| formula | case | functional | remark | ferroelectric switching energy barrier [meV per formula unit] | half of the polarisation reversal 2P_s along the c-axis [μC cm⁻²] | out-of-plane spontaneous polarisation [μC cm⁻²] |
|---|---|---|---|---|---|---|
| polar orthorhombic ZrO2 (space group Pca2₁) | biaxial strain +3% in the (101) film plane, domain-wall-free polarization switching through the t-phase | r2SCAN+rVV10 | not checked against measurements; the tetragonal structure is distorted | 8.4 | 41.8 | 29.3 |